With r2SCAN, we obtain for GdTaIr2Sb2 (I-42d) a formation energy of -0.8 eV/atom. With r2SCAN, we obtain for MgSnN2 (Pna21) a formation energy of -0.5 eV/atom.